At the level of a collision-limit estimate on PBE0-D3(BJ), the gas-phase reaction AlMeCl2(CO) → AlMeCl2 + CO (remark: not checked against measurements) shows a log10 of an upper bound on the high-pressure rate constant in s⁻¹ (200 °C) of 12.6.
At the level of a collision-limit estimate on ωB97M(2)//PBE0-D3(BJ), the gas-phase reaction [AlMe2I]2 → 2 AlMe2I (remark: not checked against measurements) shows a log10 of an upper bound on the high-pressure rate constant in s⁻¹ (200 °C) of 7.7.
According to a collision-limit estimate on ωB97M(2)//PBE0-D3(BJ), the gas-phase reaction [ZnMe(OMe)]2 → 2 ZnMe(OMe) (remark: not checked against measurements) has a log10 of an upper bound on the high-pressure rate constant in s⁻¹ (200 °C) of 1.2, a log10 of an upper bound on the high-pressure rate constant in s⁻¹ (300 °C) of 4.2 and a log10 of an upper bound on the high-pressure rate constant in s⁻¹ (400 °C) of 6.4.
At the level of a collision-limit estimate on CCSD(T)//PBE0-D3(BJ), the gas-phase reaction VBr3 → VBr2 + Br (remark: not checked against measurements; the program warned about an electronic state) shows a log10 of an upper bound on the high-pressure rate constant in s⁻¹ (200 °C) of -14.8, a log10 of an upper bound on the high-pressure rate constant in s⁻¹ (300 °C) of -9.5 and a log10 of an upper bound on the high-pressure rate constant in s⁻¹ (400 °C) of -5.7.
According to a collision-limit estimate on CCSD(T)//PBE0-D3(BJ), the gas-phase reaction IrCl4 → IrCl3 + Cl (remark: not checked against measurements; a ground state's spin is unsure; a large T1 diagnostic; the program warned about an electronic state) has a log10 of an upper bound on the high-pressure rate constant in s⁻¹ (200 °C) of -6.3, a log10 of an upper bound on the high-pressure rate constant in s⁻¹ (300 °C) of -2.3 and a log10 of an upper bound on the high-pressure rate constant in s⁻¹ (400 °C) of 0.6.
At the level of a collision-limit estimate on ωB97M(2)//PBE0-D3(BJ), the gas-phase reaction Rh(tfac)3 → Rh(tfac)2 + tfac (tfac: trifluoroacetylacetonato) (remark: not checked against measurements) shows a log10 of an upper bound on the high-pressure rate constant in s⁻¹ (400 °C) of -2.8.
According to a collision-limit estimate on ωB97M-V//PBE0-D3(BJ), the gas-phase reaction WCl2(NMe2)4 → WCl2(NMe2)3 + NMe2 (remark: not checked against measurements) has a log10 of an upper bound on the high-pressure rate constant in s⁻¹ (200 °C) of 2.1.
According to a collision-limit estimate on r2SCAN-D4//PBE0-D3(BJ), the gas-phase reaction Ta(CF3)Cl4 → TaCl4 + CF3 (remark: not checked against measurements) has a log10 of an upper bound on the high-pressure rate constant in s⁻¹ (200 °C) of -2.2 and a log10 of an upper bound on the high-pressure rate constant in s⁻¹ (300 °C) of 1.5.